Formula, Space group, System, Functional, Result
HgIn4P4S, R3m, -, Boltzmann equation in r²SCAN, "coherence fraction κC/(κP + κC) at 300 K from r2SCAN BTE calculations 1.36 %; max-to-min anisotropy ratio of the phonon thermal conductivity at 300 K from r²SCAN BTE calculations 4.20; κ_lat along the lowest-conductivity axis (T = 300 K, BTE, r²SCAN) 1.49 W m-1 K-1; r2SCAN BTE mode-averaged phonon linewidth normalized by frequency at 300 K 2.05 %; isotropic average of the lattice thermal conductivity tensor at 300 K (Boltzmann transport, r2SCAN meta-GGA) 4.68 W m-1 K-1"
LaCuSi, P63/mmc, (11-24) facet, r²SCAN, E_surf 1.18 J m-2
Sc4SiTe3, P2/c, (121) surface, r²SCAN+rVV10, E_surf 0.70 J m-2
Ti3Co5, Cmmm, -, "Meep, on r²SCAN", contrast of the reticle's dense line/space pattern 92.4 %; reticle-induced offset in best focus between two pitches 14.8 nm